Calculated properties

F5 Ga1 In2 (space group No. 15) by r2SCAN+rVV10 => shortest Ga–F bond length 1.85 angstrom, shortest In–F bond length 2.31 angstrom
Al8 C3 N4 (space group No. 166) by DFT (r2SCAN) => shortest Al–N bond length 1.83 angstrom, shortest Al–C bond length 1.89 angstrom
Ba4Hf3S10 (space group I4/mmm) by r2SCAN+rVV10 => shortest Hf–S bond length 2.48 angstrom, shortest Ba–S bond length 3.10 angstrom
calcium peroxide (space group No. 15) by DFT (r2SCAN) => first-neighbor distance r(O–O) 1.49 angstrom, shortest Ca–O bond length 2.39 angstrom